1. 4H-SiC (P63mc, #186), F dopant on a C site next to a C vacancy, 4H polytype, charge 0, spin 1/2, on the quasi-cubic site of C and the quasi-cubic site of C, about C1 symmetry, nucleus: F with 2 Si at 1.80 to 1.86 Å, part of the defect, 2.57 Å from the atom with the most spin: HSE06 Voronoi spin population of the atom 0.101 electrons, l = 0 projected spin population in the atom's PAW sphere 0.012 electrons, p-orbital spin population in the atom's PAW sphere 0.017 electrons
2. β-Si3N4 (P63/m), O on N's site next to P on Si's site, charge -1, spin 1/2, on the N site with 3 Si at a mean 1.73 Å, about C1 symmetry, nucleus: Si with 4 N at 1.72 to 1.74 Å, 2.58 Å from the atom with the most spin: DD-PBE0 on HSE06 geometries (remark: this charge is never the stable one) Voronoi spin population of the atom 0.043 electrons
3. Si, substitutional Cl, charge +2, spin 1/2, about C2v symmetry, nucleus: Si with 4 Si at 2.35 to 2.37 Å, 3.54 Å from the atom with the most spin, mean of 4 alike: PBEsol on HSE06 geometries (remark: another electronic state than HSE06's) Voronoi spin population of the atom 0.006 electrons
4. monoclinic HfO2, Cu interstitial defect, charge +2, spin 1/2, about Ci symmetry, nucleus: Hf with 7 O at 2.04 to 2.20 Å, 2.96 Å from the atom with the most spin, mean of 2 alike: DD-PBE0 on HSE06 geometries Voronoi spin population of the atom -0.003 electrons